DFT results

Q: What does GGA-PBE give for 2H delafossite silver indium oxide (-3% biaxial strain in the (0001) plane) (remark: doubtful: the gap is so narrow that the bands may be inverted)?
A: The orientationally averaged effective hole mass (harmonic average) is 1.125 m_e.